compound	space group	case	theory	result
monoclinic SnBiSbTe4	#12	neutral Te antisite on the Sn site, 42-atom supercell	rVV10	calculated E_gap (HOMO-LUMO) 0.000 eV
tetragonal NiCuAl2(110) slab	#123	4.1 Å thin film	optB86b-vdW	work function Φ 4.82 eV